DFT results

r2SCAN meta-GGA run on Ag2SiSeTe2 (space group Cmc2_1) finished: electron effective mass = 0.13 m_0
r2SCAN meta-GGA run on Ca3SSe2 (space group P-3m1) finished: electron effective mass = 0.41 m_0
DFT-LDA run on NaBaScWO6 (space group F-43m) (remark: doubtful) finished: electron effective mass = 0.58 m_0
GGA-PBEsol run on MgCd2SeSTe (space group Cm) finished: electron effective mass = 0.12 m_0